SG4 predicts that Li2PbSe3 in Imm2 has a cell volume per atom of 26 Å³/atom.

HISS predicts that C3Ge2Si in P3m1 has a calculated bandgap energy of 2.7 eV.

r2SCANh gives InAlB2P4 in Pmm2 (at 10 GPa) a calculated bandgap energy of 0.8 eV.

SevenNet-l3i5 (machine-learned potential) gives PtAu3 in C2/m (+1.2% equibiaxial strain in (001)) a cell volume per atom of 17 Å³/atom.

DFT-HSE06 predicts that ordered BeHg0.5Zn0.5Se2 in P3m1 has a calculated minimum direct energy gap of 1.475 eV.

vdW-DF2 predicts that BeAlB in F-43m has a cell volume per atom of 10 Å³/atom.

DFT-r2SCAN gives Li2CdGeSe2Te2 in Fmm2 a cell volume per atom of 28 Å³/atom.

r2SCAN+rVV10 gives α-cadmium sulfate (P = 2 GPa) a calculated minimum direct energy gap of 4.408 eV.